DFT results

When the vapor-phase conversion of TiBr$_4$ and Zn(C$_2$H$_5$)$_2$ into Ti(C$_2$H$_5$)Br$_3$ and Zn(C$_2$H$_5$)Br by exchange of ligands is calculated with ωB97X-D3(BJ), the ΔS$_r$(T = 298 K, P = 1 bar) is 18.0 J/(mol K) and the zero-point energy difference (products minus reactants) is -1.0 kJ/mol. We ran transition-state theory with Eckart tunneling on ωB97M-V//ωB97X-D3(BJ) on the vapor-phase conversion of SiCl(CH$_3$)$_3$ and AlH$_3$ into SiHCl(CH$_3$)$_2$ and AlH$_2$(CH$_3$) by exchange of ligands (remark: not checked against measurements) and found that its log10 P$_{rxn}$ (per collision, T = 100 °C, high-pressure limit) is -18.2, its log10 P$_{rxn}$ (per collision, T = 200 °C, high-pressure limit) is -15.4, its log10 P$_{rxn}$ (per collision, T = 300 °C, high-pressure limit) is -13.5 and its log10 P$_{rxn}$ (per collision, T = 400 °C, high-pressure limit) is -12.2. We ran optB88-vdW//rev-vdW-DF2 on dissociation of adsorbed CH$_3$CH$_2$CH$_3$ into adsorbed CH$_3$CHCH$_3$ and an adsorbed H atom on Al-terminated γ-TiAl(110) (remark: the same calculation in rev-vdW-DF2 missed its lab check) and found that its activation energy (E$_a$) relative to the adsorbed reactant state is 1.53 eV and its apparent activation energy relative to the gas-phase reactant is 1.21 eV. We ran rev-vdW-DF2 on the loss of one H atom from adsorbed N$_2$H$_4$ to the Hf/N-terminated HfN(100) surface, leaving NH$_2$NH* and H* (remark: this method missed its lab check; the program warned about an electronic state; the barrier may be too low, as DFT didn't follow the whole path) and found that its activation energy (E$_a$) relative to the adsorbed reactant state is 0.67 eV. We ran transition-state theory on ωB97M-V//r2SCAN+rVV10 on the reaction SiCl2(g) + H* → SiHCl2* (insertion in a surface bond) at a surface Si atom on Si(001)-(2×1)-H surface with the in-plane lattice strained +1.5% from its unstrained value (lateral cell area of 2.44 nm²) (remark: not checked against measurements) and found that its log₁₀ of the rate of crossing the barrier from the gas, per free site, in s⁻¹, at p = 1 Torr and T = 400 °C is -0.9, its log₁₀ of the rate of crossing the barrier from the gas, per free site, in s⁻¹, at p = 1 Torr and T = 600 °C is -0.3, its log₁₀ of the rate of crossing the barrier from the gas, per free site, in s⁻¹, at p = 1 Torr and T = 800 °C is 0.1, its log₁₀ of the rate of crossing the barrier from the gas, per free site, in s⁻¹, at p = 1 Torr and T = 1000 °C is 0.4, its log10 k (s⁻¹) for barrier crossing from the adsorbed state, 400 °C is 6.1 and its log10 k (s⁻¹) for barrier crossing from the adsorbed state, 600 °C is 7.5. We ran PBE0-D3(BJ)/SMD//B3LYP-D4 on the breaking of the Si–Cl bond in SiH$_3$-Cl by aqueous OH⁻ (3 additional explicit water molecules, 1 M etchant, direct pathway without adduct formation) (remark: this method missed its lab check; no saddle was found, so a constrained structure stands in for it; in ωB97M-V/SMD it lies below a neighboring minimum, so is no barrier from that side) and found that its G(TS) − G(separated reactants) at 25 °C for forming Si-O, breaking Si-Cl and transferring H is 30.8 kJ/mol. We ran a collision-limit estimate on PBE0-D3(BJ) on the gas-phase reaction Ca(OEt)2 → Ca(OEt) + OEt (remark: not checked against measurements) and found that its log10 of the upper-bound first-order rate constant (s⁻¹) in the high-pressure limit at 200 °C is -23.0, its log10 of the upper-bound first-order rate constant (s⁻¹) in the high-pressure limit at 300 °C is -15.7 and its log10 of the upper-bound first-order rate constant (s⁻¹) in the high-pressure limit at 400 °C is -10.6. We ran rev-vdW-DF2 on a (101) slab of Rh$_2$Si [Pnma, orthorhombic] (outer planes as cut: Si/Rh/Rh/Rh at depths of 0.0/0.2/0.5/0.7 Å, number 1 by rising energy of 2 such terminations, which differ deeper down, axes: 5.5 × 3.9 × 7.4 Å) (remark: not checked against measurements) and found that its work function is 5.02 eV.